Computed values

| Formula | System | Theory | Remark | Reverse barrier (largest rise from a minimum to a saddle) [eV] |
|---|---|---|---|---|
| α-cristobalite SiO2(101) with 4.9 single silanols per nm² | reaction O-H* + HfBr4 → O-HfBr3* + HBr (first ligand exchange), 1.63 nm² cell | RPBE//r2SCAN+rVV10 | r2SCAN+rVV10 missed its lab check on barriers; a lower path may exist | 0.68 |